First-principles data

Q: What does DFT-PBEsol give for a neutral La vacancy (site 1 of 2) in La3Pt4Ge2 in C2/m (27-atom cell) (remark: doubtful: the cell's symmetry or starting geometry may have kept it from a lower structure)?
A: The average outward displacement of the defect's nearest neighbors is -0.330 angstrom and the displacement d_max of the most displaced host atom is 0.885 angstrom.

Task: estimate the optB86b-vdW result for the (11-20) surface plane of lithium gold hydride LiAuH2 in R-3m, #166 (d_slab = 7.8 Å).
Answer: E_vac − E_CBM 3.82 eV

Task: estimate the MACE-MPA-0 (machine-learned potential) result for platinum on the palladium site (9-fold site) in intermetallic CaPd4Ga6 in P-6m2, #187 (sublattice concentration 1/12).
Answer: substitutional energy -0.45 eV

Task: estimate the PBEsol+SOC result for the neutral magnesium vacancy (site 1 of 3) in Cd3Mg3S5Se in Pm, #6 (supercell size: 24 atoms) (remark: doubtful: the moment doesn't fit the electron count, so bands are partly filled on this k-mesh).
Answer: net spin magnetisation per cell 1.463 μ_B, highest spin magnetic moment among all atomic sites 0.292 μ_B and largest single-atom μ_orb (magnitude) 0.007 μ_B